DFT results

Calculations on an O atom (neighbours In at 2.03 Å (which has 5 O), In at 2.15 Å (5 O), In at 2.28 Å (6 O)) in a-InGaZnO<sub>4</sub> (cooling rate 270 K/ps) (melt-quench model no. 8, without defects) with HSE06 ΔSCF on r2SCAN geometries (remark: not checked against measurements; a learned potential made the glass) yield an oxygen 1s core-level binding energy minus its mean value in the film without defects of -0.21 eV.